Calculated properties

Al on Si's site next to Si on N's site in β-Si3N4 [P63/m] (on the N site with 3 Si neighbours at a mean 1.73 Å, net spin 0 μB at charge 0 and 1 μB at charge -1, in a metastable form at charge -1) was studied in HISS (remark: one charge is never the lowest (negative U); the pair isn't bound at some charges; such barriers missed their lab check, and real ones can be far lower), where its classical electron trapping barrier from configuration-coordinate potential energy curves, defect charge 0 before capture equals 0.04 eV and its Marcus activation energy for electron capture by the defect in charge state 0 equals 0.03 eV.
Within HSE06, S on C's site next to interstitial C in 4H-SiC [P63mc] (on the hexagonal site of C, net spin 1 μB at charge +1 and 0 μB at charge 0, in a metastable form at charge 0) (remark: from an extrapolated curve; such barriers missed their lab check, and real ones can be far lower) is found to have a classical hole trapping barrier from configuration-coordinate potential energy curves, defect charge 0 before capture of 0.98 eV.
Pt at the Zr position (Pt_Zr) in monoclinic zirconium dioxide (total magnetic moment 0 μB for q = 0 and 1 μB for q = -1) was studied in HSE06 (remark: one charge is never the lowest (negative U); from an extrapolated curve; such barriers missed their lab check, and real ones can be far lower), where its classical electron trapping barrier from configuration-coordinate potential energy curves, defect charge 0 before capture equals 0.08 eV.
S at the O position paired with interstitial H (S_O–Hᵢ) in m-hafnia (O site with 3 Hf ligands, mean bond length 2.08 Å, net spin moment 0 μB when the charge is +1 and 1 μB when it is 0) was studied in HSE06 (remark: one charge is never the lowest (negative U); from an extrapolated curve; such barriers missed their lab check, and real ones can be far lower), where its classical electron trapping barrier from configuration-coordinate potential energy curves, defect charge +1 before capture equals 0.06 eV and its Marcus activation energy for electron capture by the defect in charge state +1 equals 0.08 eV.
Within HSE06, Os at the Al position (Os_Al) in wurtzite aluminum nitride (total magnetic moment 2 μB for q = -1 and 3 μB for q = -2) (remark: a lower electronic state was found; the carrier changes its orbital on the way; one vibration describes it poorly; such barriers missed their lab check, and real ones can be far lower) is found to have a classical electron trapping barrier from configuration-coordinate potential energy curves, defect charge -1 before capture of 0.02 eV, a Marcus activation energy for electron capture by the defect in charge state -1 of 0.00 eV and a hole capture barrier from Marcus theory (initial charge state -2) of 2.40 eV.
Within HISS, O on N's site next to a vacancy of N in wurtzite GaN [P63mc] (net spin 0 μB at charge +2 and 1 μB at charge +1, in a metastable form at charge +2) (remark: the pair isn't bound at some charges; from an extrapolated curve; such barriers missed their lab check, and real ones can be far lower) is found to have a classical electron trapping barrier from configuration-coordinate potential energy curves, defect charge +2 before capture of 0.04 eV.
Within r²SCAN, substitutional C paired with interstitial Co (C_Si–Coᵢ) in diamond cubic silicon (total magnetic moment 2 μB for q = +1 and 1 μB for q = 0) (remark: the pair isn't bound at some charges; one charge would lose its carrier to a band; from an extrapolated curve; such barriers missed their lab check, and real ones can be far lower) is found to have a classical electron trapping barrier from configuration-coordinate potential energy curves, defect charge +1 before capture of 0.26 eV, a Marcus activation energy for electron capture by the defect in charge state +1 of 0.39 eV, a classical hole trapping barrier from configuration-coordinate potential energy curves, defect charge 0 before capture of 0.06 eV and a hole capture barrier from Marcus theory (initial charge state 0) of 0.06 eV.
Within r²SCAN, Ca on Ga's site next to a vacancy of Ga in β-Ga2O3 [C2/m] (on the Ga site with 4 O neighbours at a mean 1.84 Å and the Ga site with 6 O neighbours at a mean 2.00 Å, net spin 2 μB at charge 0 and 1 μB at charge -1) (remark: the same atoms are lower as another defect; the spin is unsure; the host also self-traps holes; from an extrapolated curve; such barriers missed their lab check, and real ones can be far lower) is found to have a classical hole trapping barrier from configuration-coordinate potential energy curves, defect charge -1 before capture of 0.02 eV.